Calculated properties

Calculations on structurally amorphous Cu65P35 (melt-and-quench structure, atoms held fixed) with PBEsol + Kubo-Greenwood (remark: the same calculation in r2SCAN missed its lab check on glasses; a learned potential made the glass) yield a residual resistivity of 218 μΩ·cm.
Calculations on a Ga atom (bonded to 5 O at 1.83 to 2.23 Å) in amorphous In-Ga-Zn oxide (In:Ga:Zn = 2:1:1) (defect-free, quenched sample 3) with HSE06 on r2SCAN geometries (remark: such values missed their lab check; a learned potential made the glass) yield a C_Q(⁷¹Ga) of 14.4 MHz.
With RPBE, we obtain for migration of the Nb_Co–V_Co pair in alpha-cobalt (path: the lowest for long-range travel) (remark: a rival form or path lies close; this method missed its lab check) a lowest eigenvalue of the saddle-point elastic dipole tensor relative to the orientation-averaged ground state (positive for lattice expansion) of -1.6 eV, a middle eigenvalue of ΔP = P_saddle − ⟨P_ground state⟩, with ⟨ ⟩ the average over orientations (positive for lattice expansion) of 4.9 eV and a max. principal value of the migration dipole tensor, transition state minus orientational average of the ground state (> 0 for expansion) of 7.0 eV.
With DFT (LDA), we obtain for (Y, V) co-doped rutile TiO2 with 1 Y and 1 V on Ti sites in 8 formula units (lowest-energy ordering found, stress-free Cm structure, ideal rutile setting with a ≤ b, clamped single-domain response at 0 K) (remark: the same calculation in r2SCAN+rVV10 missed its lab check; functionals give different forms of the rutile cell; the cell is polar, so this may be a frozen ferroelectric's response; undoped rutile TiO2 comes out much too soft) a static relative permittivity εr (lowest principal value) of 25.1, a middle principal value of the diagonalised static permittivity tensor of 90.9 and a max. principal static k-value of 97.8.
Calculations on an O atom (neighbours Zn at 1.96 Å (which has 4 O), Zn at 2.04 Å (5 O), In at 2.07 Å (5 O), Zn at 2.08 Å (4 O); 2.49 Å from the defect) at interstitial H (charge -1; as H on metal; nearest metals Ga at 1.5 Å, Ga at 2.3 Å, Zn at 2.5 Å, Zn at 3.0 Å and Ga at 3.1 Å) in amorphous mixed oxide of indium, gallium and zinc in the atomic proportions 1:1:4 with HSE06 on r2SCAN geometries (remark: such values missed their lab check; a learned potential made the glass; usually not the lowest form at this charge) yield a NQCC C_Q for ¹⁷O of 3.99 MHz and a quadrupole asymmetry parameter η of 0.57.
With DFT-HSE06, we obtain for migration of the As interstitial in silicon (path: the lowest for long-range travel, charge -1) an activation energy for migration of 0.63 eV.
Calculations on the aqueous conversion of [Ce(NH2OH)(H2O)7]³⁺ (dodecahedral, doublet, ligand bound by 1 O on N, protonated at amine N) to [Ce(NH2OH)(H2O)8]³⁺ (capped square antiprismatic, doublet, ligand bound by 1 O on N, protonated at amine N) (balanced by liquid water; ligand, in any protonation state: hydroxylamine) with r2SCAN-D4/SMD//B3LYP-D4 with no outer waters (remark: not checked against measurements; Ce's f orbital was held fixed, which can move it by several kJ/mol) yield a standard Gibbs energy change (ΔG°, 25 °C) of -4.9 kJ mol⁻¹.
Calculations on the F–P complex (F_i–P_N) in gallium nitride (charge +3, atom: Ga with 2 N at 1.83 to 1.85 Å and 1 P at 2.15 Å, 2.2 Å from the defect) with HSE06 ΔSCF on r2SCAN geometries (remark: such values missed their lab check, which had only other elements) yield an EB(Ga 2p) − EB(Ga 2p, perfect crystal) of 1.77 eV.
Calculations on the reaction SiCl4 → SiCl3* + Cl* on bare Ge(100) slab with buckled Ge–Ge dimers in p(2×2) periodicity (supercell area of 1.28 nm²) with r2SCAN+rVV10 yield a dTS(Si–Ge) of the bond formed in the reaction of 3.00 Å, a dTS(Cl–Ge) of the bond formed in the reaction of 2.64 Å, a Si–Cl separation at the saddle point for the bond that breaks of 2.13 Å and a lower limit of the transition-state imaginary frequency of 92 cm⁻¹.
Calculations on a surface O atom (bonded to 3 Ti; 1.9 Å below the surface's top heavy atom; one of 12 alike) of F-terminated rutile TiO2(110) (terminal F: 5.2 nm⁻², bridging F: 5.2 nm⁻²) with PBEsol ΔSCF on r2SCAN+rVV10 geometries (remark: its lab check passed, but had no case like this; one of several forms of this termination; the surface is metastable, as it has a lower form) yield an O 1s binding energy (referenced to the vacuum level, calibrated to one measured line) of 537.41 eV and an O 1s binding energy shift relative to the substrate peak of 0.37 eV.
With DFT-r2SCAN, we obtain for a suspended (111)-oriented film, 3.11 nm in thickness, of nickel disilicide (Fm-3m, No. 225) (conduction along [10-1] at 300 K, partitioned by atomic-sphere projection weights, slab of 30 atomic layers cleaved to leave Si 0.78 Å above the underlying Ni plane on each face) a fraction of the ballistic conductance carried by layer 13 from the top (Si) of 1.8 %, a fraction of the ballistic conductance carried by layer 14 from the top (Ni) of 6.2 % and a fraction of the ballistic conductance carried by layer 15 from the top (Si) of 1.8 %.
With DFT-r2SCAN, we obtain for polar orthorhombic (Pca21) HfO2 with Zr on 25% of the cation sites, with the dopants filling adjacent cation planes in turn, normal to the polar phase's c axis (stress-free, Hf24Zr8O64 cell, lowest unconstrained path found for polarization reversal in 32 formula units) (remark: not checked against measurements) an activation barrier for ferroelectric switching of 63.7 meV per formula unit.
With DFT-PBEsol, we obtain for hafnium oxide (P2_1/c, No. 14) (monoclinic baddeleyite, a < b < c, β = 100°, under (100) biaxial tension with equal in-plane strains and zero out-of-plane normal stress) a mean in-plane Cauchy stress at a biaxial strain of 5.5% of 14.6 GPa and a mean in-plane Cauchy stress at a biaxial strain of 6% of -4.98 GPa.
With optB88-vdW//r2SCAN+rVV10, we obtain for bis(ethylcyclopentadienyl)ruthenium adsorbed on a full inhibitor layer of ethanol (bound by EtOH → C2H5O* + ½ H2; 6.7 per nm²), less one molecule per cell, on bare W(110) surface (supercell area of 1.48 nm²) (remark: not checked against measurements; the reference layer relaxed to a lower form) a ΔE_ads for the molecularly adsorbed state (negative = stable) of -0.75 eV.
Calculations on a suspended (111)-oriented film, 1.86 nm in thickness, of copper (Fm-3m, No. 225) (slab of 9 atomic layers, ordered O adlayer (9 atoms/nm²) on the top surface) with PBEsol on rescaled r2SCAN geometries (remark: functionals differ widely on its moments) yield a DOS at EF per conductor atom of 0.376 states/(eV atom).
With r2SCAN+rVV10, we obtain for a free-standing (011) film of 8 cation layers cut from monoclinic (P21/c) ZrO2 (with 3 H2O taken up on each face per 38 Å² cell) (remark: not checked against measurements) an E − E_ref (ref.: bulk monoclinic P21/c with isolated H2O at 0 K) of -56.7 meV per cation.
Calculations on the gas-phase reaction Ir(MeCp)(cod) + H2 → IrH(cod) + MeCpH (cod: 1,5-cyclooctadiene) with r2SCAN-D4//PBE0-D3(BJ) (remark: not checked against measurements) yield an enthalpy of reaction at 298 K of 225.6 kJ mol⁻¹.
With LAK on r2SCAN geometries, we obtain for a Ga atom (neighbours O at 1.79, 1.82, 1.85 and 1.89 Å; nearest metal Ga at 3.08 Å; 3.15 Å from the defect) at interstitial H (charge 0; as H on metal; nearest metals Zn at 1.8 Å, Ga at 2.4 Å, Ga at 2.6 Å, Ga at 3.1 Å and Ga at 3.3 Å) in amorphous In-Ga-Zn oxide (In:Ga:Zn = 1:3:2) (remark: a learned potential made the glass; the isotropic part lacks core polarization; this form is never the stable one in HSE06) an A_iso(⁶⁹Ga) of -31.5 MHz, a smallest-magnitude principal component of the ⁶⁹Ga HFC tensor of -29.5 MHz, a principal ⁶⁹Ga HFCC (middle in magnitude) of -32.2 MHz and a principal value of A(⁶⁹Ga) with the largest magnitude of -32.8 MHz.
With ωB97M(2)//PBE0-D3(BJ), we obtain for the gas-phase reaction AlH2Et → AlH + C2H6 (remark: not checked against measurements) a ΔH‡ (298 K), one step of 254.9 kJ mol⁻¹.
Calculations on In on S's site in free-standing monolayer 2H-MoS2 with rev-vdW-DF2 yield a charge state with the lowest formation energy at midgap EF of 0.00 e.
With DFT-r2SCAN, we obtain for an O atom (bonded to 3 Ga; 3.12 Å from the defect) at an O vacancy (charge +2; the missing O was bonded to 3 Ga; nearest metals Ga at 2.1 Å, Ga at 2.4 Å, Ga at 3.0 Å, Ga at 3.2 Å and Ga at 3.5 Å) in am-Ga2O3 (remark: not checked against measurements; a learned potential made the glass; the structure isn't a minimum in HSE06; includes a lasting rearrangement of the glass; without the cell's charged background, about 0.2 eV higher per unit of positive charge; with the core hole its sign may differ) an initial-state O 1s core-level binding energy shift relative to the O average in the defect-free film of -0.61 eV and an initial-state oxygen 1s core-electron binding energy minus that of the same atom without the defect of -0.01 eV.
Calculations on the gas-phase reaction Hf(iBu)4 → HfH(iBu)3 + Me2C=CH2 with r2SCAN-D4//PBE0-D3(BJ) (remark: not checked against measurements) yield an enthalpy of reaction at 298 K of 115.8 kJ mol⁻¹.
With ωB97M-V//ωB97X-D3(BJ), we obtain for gaseous Pd(OH)2 (name: dihydroxopalladium) a GS spin multiplicity of 3.
With rev-vdW-DF2 on r2SCAN+rVV10 geometries, we obtain for one NH3 molecule in hydrogenated amorphous silicon carbonitride (a-SiCN:H, 39 at.% H, Si36N22C28H54 cell) (guest in the most stable position of one cell, its centre 2.51 Å from the nearest atom of the empty glass, nearest guest–host pair H–H at 2.26 Å) (remark: not checked against measurements; the glass is a bond-switching model) a dissolution energy (referenced to the free gas, negative if favorable) of -0.48 eV.